Calculated properties

According to DFT (PBEsol), AuAl8(110) surface (space group I4/mmm) (12.0 Å thin film) has a work function Φ of 4.51 eV.
According to hybrid DFT (HSE06), BaMn2Bi2(100) surface (space group I4/mmm) (9.1 Å thin film) (remark: not the ground state) has a work function Φ of 3.65 eV.
At the DFT (PBEsol) level, Sc6Se5S(010) surface (space group C2/m) (5.7 Å thin film) shows a work function Φ of 3.15 eV.
At the DFT (r2SCAN) level, the (11-20) surface of Eu2O2S (space group P-3m1) (3.8 Å film) shows a work function Φ of 4.54 eV.